DFT results

- ScNi2Ga in Fm-3m: r2SCAN+rVV10 rigidity modulus 59 GPa, Young's modulus 157 GPa
- ZrSn₂Se₄ in Pbam, neutral vacant Se site (VSe): r2SCAN+rVV10 vacancy-induced Δμ_tot 0.00 Bohr magnetons
- Ti3InB in Pm-3m: r2SCAN+rVV10 maximum local magnetic moment 0.19 Bohr magnetons, μ_0M_s 0.00 T, absolute spin polarisation at the Fermi level 0.00 %, energy gain of the FM state over the most stable alternative spin configuration -6 meV per magnetic atom
- Sm₂SeS₂ in Immm: r2SCAN+rVV10 mean atomic volume 29.3 Å³/atom
- ZrMnGe(210) surface in Pnma: r2SCAN (remark: on (210), O next to Zr, H to Mn and Zr) final-state energy for H₂O dissociation onto adjacent sites (r2SCAN) -2.02 eV
- Pd2InSe3 in P-3m1: r2SCAN+rVV10 ρ 7.55 g/cm³, formation energy with respect to competing phases 38 meV/atom, E_coh 3.73 eV/atom, electronic density of states at the Fermi level N(EF) 0.40 per eV per atom
- CaThN₂ in R3̄m: r2SCAN compression modulus 129 GPa
- Sm₂HgO₄ in C2/m: HSE06 (remark: without spin-orbit coupling) HSE06 Fermi surface complexity factor for electrons 1.1, effective mass m* of electrons along the axis of smallest mass from the HSE06 hybrid functional 0.74 m_0, HSE06 electron effective mass along the heaviest direction 3.03 m_0, minimum vertical separation between the two lowest conduction bands near the CBM (HSE06) 1.52 eV, assured n-type complexity factor calculated with the HSE06 hybrid functional 1.1, assured electron DOS mass mde calculated with the HSE06 hybrid functional 1.32 m_0
- SrSn₃Se₄ in R3̄m: the study of doping limits (r2SCAN+rVV10, against HSE06's band edges) p-type doping limit relative to the valence band maximum -0.59 eV, E_CBM − E_pin for n-type doping 0.37 eV
- AgCdGaTe₃ in I4̄2d: r2SCAN+rVV10 ρ 5.88 g/cm³, formation energy with respect to competing phases 9 meV/atom, E_coh 2.85 eV/atom
- Zn(NH₃)CO₃ in Pna2₁: r2SCAN+rVV10 total magnetic moment per atom 0.00 μB/atom
- Ca₃Cu₈Sn₄(101̄0) surface in P6₃mc: r2SCAN surface energy γ 1.03 J m⁻²
- Zn7Be8IrS16 in P1: r2SCANh total magnetic moment per atom 0.00 μB/atom
- Na2Sn2Se3 in I213: r2SCAN+rVV10 calculated Eg 1.08 eV
- V₃N₂ in R3̄c: r2SCAN elongation of the Wulff shape 1.14, Wulff shape flatness 1, weighted surface energy of the Wulff shape 2.32 J m⁻², E_f of a 5 nm nanoparticle -0.973 eV/atom, sphericity Ψ of the equilibrium particle shape 0.95
- TiV₂N in P4/nmm: r2SCAN ρ 5.79 g/cm³, formation energy with respect to competing phases 5 meV/atom, E_coh 5.71 eV/atom, electronic density of states at the Fermi level N(EF) 0.62 per eV per atom
- Zn₂Ta₂O₇ in C2/m, atoms: as cut: DD-RSH-CAM calculated DD-RSH-CAM band gap 6.81 eV
- cubic perovskite SrCoO₃(110) surface: r2SCAN work function 5.75 eV
- Pd3Bi2S2 in C2/m: r2SCAN+rVV10 total magnetic moment per atom 0.00 μB/atom
- K₈Pb₃HgCl₁₆ in C2/m: r2SCAN+rVV10 total magnetic moment per atom 0.00 μB/atom
- Ti₆In₂O in Fm3̄m: HSE06 calculated Eg 0.32 eV
- TiSn₇O₁₆ in Immm, vanadium-on-Sn substitution: the study of a defect (r2SCAN, against HSE06's band edges) E_f(defect) at EF = (EV + EC)/2 for the most favorable chemical potentials 0.22 eV
- wurtzite-derived MnGeN₂, interstitial Be (Beᵢ): r2SCAN effective volume of one added beryllium atom 12.0 Å3, change in total magnetic moment of the cell on adding one Be atom 0.00 Bohr magnetons
- KCaBr₃ in Pnma: r2SCAN formation enthalpy -2.21 eV/atom
- Ta2WRe in Fm-3m: r2SCAN rigidity modulus 126 GPa, Young's modulus 328 GPa
- Na₂In₂GeSe₆ in Cc: r2SCAN+rVV10 calculated Eg 1.79 eV [experiment: band gap 2.47 eV (monoclinic)]
- double perovskite Sr₂YbNbO₆(010) surface: r2SCAN+rVV10 surface energy γ 1.43 J m⁻²
- eta-carbide-type Zr₄Rh₂O: r2SCAN ρ 8.13 g/cm³, E_coh 6.57 eV/atom, electronic density of states at the Fermi level N(EF) 0.772 per eV per atom
- B20 MnSi in P213, (100) surface: r2SCAN work function 4.37 eV
- Nb₃MnFe₈ in R3m: r2SCAN maximum local magnetic moment 3.68 Bohr magnetons, μ_0M_s 1.46 T, absolute spin polarisation at the Fermi level 30 %, energy gain of the FM state over the most stable alternative spin configuration 18 meV per magnetic atom
- Hf4NbN5 in I4/m, compare: mixture: PBEsol volume V from the PBE functional revised for solids (PBEsol) 11.24 Å³/atom, E_form at the PBEsol level -1.749 eV/atom
- Hf₃GeO₈ in I4̄2m: r2SCAN clamped-ion permittivity ε∞ computed with the r2SCAN functional 4.53